transition-state theory on optB88-vdW//r²SCAN+rVV10 predicts that the reaction O-H* + IMe → O* and (IMe·H)* (IMe = 1,3-dimethylimidazol-2-ylidene) on amorphous HfO2 film surface with an areal OH density of 6.7/nm² (1.19 nm² surface unit cell, gas-phase pressure of 10 Pa) (remark: r2SCAN+rVV10 missed its lab check on sticking probabilities; no saddle was found; one patch of a glass that a learned potential made; the product can fall back, so it assumes a further step that takes 1 s) has a common logarithm of the net per-site reaction rate in s⁻¹ at 150 °C, competition from other reactions ignored of -1.2, a common logarithm of the net per-site reaction rate in s⁻¹ at 250 °C, competition from other reactions ignored of -0.9, a common logarithm of the net per-site reaction rate in s⁻¹ at 350 °C, competition from other reactions ignored of -1.3 and a common logarithm of the net per-site reaction rate in s⁻¹ at 450 °C, competition from other reactions ignored of -2.9.